DFT results

compound & space group & system & theory & remark & result \\
\hline
ordered W$_{0.5}$Mo$_{0.5}$Te$_2$ & P-6m2, No. 187 & neutral molybdenum monovacancy, 24-atom cell, chemical potentials of the pure elements & MACE-MPA-0 (machine-learned potential) & doubtful: it includes the strain energy of another functional's geometry & formation energy 2.21 eV \\
TaWSi4 & C2/m & - & DFT (PBEsol) & - & electronic DOS in a window of about ±0.4 eV centered on the Fermi energy 0.246 states/eV per atom \\